DFT results

| Crystal | Case | Theory | Remark | Result |
|---|---|---|---|---|
| amorphous mixed oxide of indium, gallium and zinc in the atomic proportions 3:1:2 | O atom (bonded to 3 In and 1 Zn at 1.94 to 2.27 Å), defect-free quenched configuration #2 | HSE06 on r²SCAN geometries | such values missed their lab check; a learned potential made the glass | C_Q (e²qQ/h) of ¹⁷O -3.29 MHz |
| low-density non-crystalline InGaZnO4 (mass density 4.75 g/cm³) | O atom (bonded to 1 In, 1 Ga and 1 Zn at 1.83 to 2.14 Å), defect-free quenched configuration #4 | DFT-r2SCAN | such values missed their lab check; a learned potential made the glass | C_Q (e²qQ/h) of ¹⁷O 5.04 MHz; EFG asymmetry parameter η 0.41 |
| a-In-Zn-O (cation ratio In:Zn = 1:1) | O atom (bonded to 3 In and 1 Zn; 3.07 Å from the defect) at an O vacancy holding one H (charge +1; as H on metal; the missing O was bonded to 3 In and 1 Zn; nearest metals Zn at 1.9 Å, In at 2.2 Å, In at 2.6 Å, In at 2.7 Å and Zn at 2.7 Å) | LAK on r²SCAN geometries | such values missed their lab check; a learned potential made the glass | C_Q (e²qQ/h) of ¹⁷O -2.55 MHz |
| amorphous mixed oxide of indium, gallium and zinc in the atomic proportions 2:3:1 | O atom (bonded to 1 In and 2 Ga at 1.83 to 2.19 Å), defect-free quenched configuration #1 | DFT-r2SCAN | such values missed their lab check; a learned potential made the glass | C_Q (e²qQ/h) of ¹⁷O 5.74 MHz; EFG asymmetry parameter η 0.76 |